Simulation summary

compound, symmetry, system, theory, remark, result
HgZn₂Te₃, "P1, #1", uniaxially strained by -1.2% along [001], SevenNet-l3i5+D3(BJ) (machine-learned potential), -, volume per atom 27.1 Å³/atom
Fe₂K₆O₅, "Cm, #8", -, PBEsol, -, net magnetic moment μ 0.00 μB/atom
BaMnCO3F2, P63/m, no spin, HSE06, doubtful: it includes the strain energy of another functional's geometry, E − EFM (FM-initialized reference) 4982 meV per Mn atom
Cu2MgGeSe4, I-4, -, PET-OMAD-S (machine-learned potential), -, E_f -0.46 eV atom⁻¹